DFT results

Task: estimate the r²SCAN with HSE06 band edges result for Oᵢ in triclinic Ta₃Bi₇O₁₈ in P1 (remark: further charges may be stable).
Answer: unpaired-electron count n_unp at a net charge of 0 0.00, unpaired-electron count n_unp at a net charge of -1 1 and unpaired-electron count n_unp at a net charge of -2 0.00

Task: estimate the r²SCAN with HSE06 band edges result for N on Al's site in Al11O15N in P1 (site 1a at 0.52 0.24 0.86).
Answer: unpaired-electron count n_unp at a net charge of +2 2

Task: estimate the r²SCAN with HSE06 band edges result for Ti on Ta's site in Li4TaNb3O12 in R3.
Answer: unpaired-electron count n_unp at a net charge of +1 0.00

Task: estimate the r²SCAN with HSE06 band edges result for V_As in trigonal CaAs₂O₆ in P3̄1m.
Answer: unpaired-electron count n_unp at a net charge of +1 2

Task: estimate the r²SCAN with HSE06 band edges result for Co_Zr in triclinic Zr₃Y₄O₁₂ in P1̄ (site 1a at 0 0 0).
Answer: unpaired-electron count n_unp at a net charge of +3 2

Task: estimate the r²SCAN with HSE06 band edges result for V_Zr in cubic ZrBaO₃.
Answer: unpaired-electron count n_unp at a net charge of +4 2

Q: What does r²SCAN with HSE06 band edges give for v_V in scheelite-type VLuO₄?
A: The unpaired-electron count n_unp at a net charge of +3 is 2.

Q: What does r²SCAN with HSE06 band edges give for O vacancy in SrMoO4 in P21/c (site 4e at 0.12 0.65 0.61)?
A: The unpaired-electron count n_unp at a net charge of -2 is 2.